Simulation summary

Task: estimate the RPBE//rev-vdW-DF2 result for the bond scission of adsorbed SiF4 that gives SiF3* and F* on tungsten (110) (remark: DFT didn't follow the whole path; the reactant is unbound in this method, so this means little).
Answer: transition-state energy relative to the adsorbed reactant 0.57 eV

Q: What does rev-vdW-DF2 give for the dissociation of adsorbed HfHCl into adsorbed HfCl and H on the Hf/N-terminated HfN(100) surface (remark: this method missed its lab check)?
A: The transition-state energy relative to the adsorbed reactant is 1.41 eV.

Q: What does rev-vdW-DF2 give for the reaction RhCp(CO)2* → Rh(cyclo[CCHCHCHCH])(CO)2* + H* on Rh(111) precovered with 3.8 NH per nm² (1.57 nm² cell) (remark: this method missed its lab check on clean surfaces' barriers)?
A: The transition-state energy relative to the adsorbed reactant is 0.69 eV, the transition-state level on the energy profile, with the gas-phase reactant as zero is -2.19 eV and the TS energy shift, covered minus clean surface, gas-referenced is 0.46 eV.

Q: What does r2SCAN+rVV10//rev-vdW-DF2 give for the SiH3SiHSiH3* → SiH3SiH* + SiH3* step on the Si-terminated ZrSi2(021) slab (bulk axes ordered c < a < b) (remark: the same calculation in rev-vdW-DF2 missed its lab check; an earlier saddle may be higher)?
A: The transition-state energy relative to the adsorbed reactant is 0.42 eV.

Task: estimate the RPBE//rev-vdW-DF2 result for the reaction CH3CCHC(CH2)O* → CH3CCHCCH2* + O* on Al/Co-terminated CoAl(110).
Answer: transition-state energy relative to the adsorbed reactant 0.61 eV

Q: What does r2SCAN+rVV10//rev-vdW-DF2 give for the reaction Al(acac)Cl2* → AlCl2* + acac* on Al/Sc-terminated Al3Sc(111) (acac: acetylacetonate) (remark: the same calculation in rev-vdW-DF2 missed its lab check)?
A: The transition-state energy relative to the adsorbed reactant is 0.78 eV and the transition-state level on the energy profile, with the gas-phase reactant as zero is -1.14 eV.

Task: estimate the optB88-vdW//rev-vdW-DF2 result for bond scission in adsorbed C2H6 to give 2 CH3* on Ru(10-11) (remark: the same calculation in rev-vdW-DF2 missed its lab check; only an estimate, as no saddle converged).
Answer: transition-state energy relative to the adsorbed reactant 1.88 eV and transition-state level on the energy profile, with the gas-phase reactant as zero 1.48 eV

Q: What does optB88-vdW//rev-vdW-DF2 give for the elementary step *SiH2N(C(CH3)(NCH(CH3)2))(CH(CH3)2) → *SiHN(C(CH3)(NCH(CH3)2))(CH(CH3)2) + *H on the Ni/Si termination of NiSi(111) (remark: the same calculation in rev-vdW-DF2 missed its lab check; the surface itself rearranges)?
A: The transition-state energy relative to the adsorbed reactant is 0.31 eV.

Task: estimate the r2SCAN+rVV10//rev-vdW-DF2 result for Hacac* → acac* + H* on the Mo(111) surface (Hacac: acetylacetone (enol), acac: acetylacetonate) (remark: the same calculation in rev-vdW-DF2 missed its lab check).
Answer: transition-state energy relative to the adsorbed reactant 0.48 eV and transition-state level on the energy profile, with the gas-phase reactant as zero -2.41 eV

Q: What does RPBE//rev-vdW-DF2 give for the decomposition CH3NC* → CH2NC* + H* over Ni-terminated δ-Ni2Si(100), indexed with b < a < c?
A: The transition-state energy relative to the adsorbed reactant is 1.10 eV.

Q: What does optB88-vdW//rev-vdW-DF2 give for scission of surface-bound CCC into surface-bound C2 and a carbon adatom on the Si termination of Mo5Si3(110) (remark: the same calculation in rev-vdW-DF2 missed its lab check; the saddle has no imaginary mode on a rigid slab)?
A: The transition-state energy relative to the adsorbed reactant is 1.85 eV.

Task: estimate the RPBE//rev-vdW-DF2 result for the reaction Mo((CH3)3CNH)(NH3)* → Mo((CH3)3CNH2)(NH2)* on Mo/N-terminated β-Mo2N(001) (remark: the program warned about an electronic state; further bonds break past the saddle).
Answer: transition-state energy relative to the adsorbed reactant 1.21 eV